Calculated properties

We ran DFT-HSE06 on rhombohedral NaZr₂AsTe₂ (R3̄m) and found that its DOS near E_F (about ±0.2 eV) is 0.235 states/eV per atom.
We ran DFT-PBEsol on hexagonal Ti₄NiGaC₂ (P6̄m2) and found that its DOS near E_F (about ±0.2 eV) is 0.498 states/eV per atom, its Hill shear modulus is 92.60 GPa, its VRH-averaged elastic modulus E is 234.3 GPa, its c11 is 301.9 GPa, its c12 is 84.43 GPa and its c13 is 113.5 GPa.
When orthorhombic TaNbAsP (Pmm2) ((001)-plane biaxial strain: -3%, cell clamped out of plane) is calculated with DFT-HSE06, the DOS near E_F (about ±0.2 eV) is 0.090 states/eV per atom, the strain energy is 50.74 meV/atom and the mean in-plane stress (negative in compression) is -17.60 GPa.
When tetragonal La₄Au₃Li (P4/mmm) is calculated with PBEsol+SOC, the DOS near E_F (about ±0.2 eV) is 0.948 states/eV per atom.
When FeB-type lanthanum monosilicide is calculated with DFT-HSE06, the DOS near E_F (about ±0.2 eV) is 0.700 states/eV per atom.
When Ti2HfSn (Cmcm) is calculated with DFT-HSE06, the DOS near E_F (about ±0.2 eV) is 0.360 states/eV per atom.
When rhombohedral Nb₃Mo₃SnGe (R3) is calculated with optB88-vdW, the DOS near E_F (about ±0.2 eV) is 0.420 states/eV per atom.
When orthorhombic VSi (Pnma) (in the TiSi lattice) is calculated with DFT-HSE06, the DOS near E_F (about ±0.2 eV) is 0.587 states/eV per atom.